First-principles data

interface of fcc Cu(111) with overlying hcp Ru(0001), listed from the bottom up, coherent, strained by up to 3.5%, close-packed rows parallel
functional: GGA-PBEsol
remark: the same calculation in r2SCAN missed its lab check; an idealized interface
Cu/Ru work of adhesion, Cu lower and Ru upper: 3.98 J m-2

bcc W(110) / 4 atomic planes of Mo2N (fcc metal with ordered N in half of its octahedral holes)(001) / bcc W(110) junction, listed from the bottom up, matched at 8:3:8 surface cells, strained by up to 2.7%, each crystal's close-packed rows turned from the last one's by 8° then 8°
functional: r²SCAN
remark: this method missed its lab check; an idealized interface; a layer is distorted or partly rebuilt
adhesion strength as work of adhesion, Mo2N to overlying W: 4.58 J m-2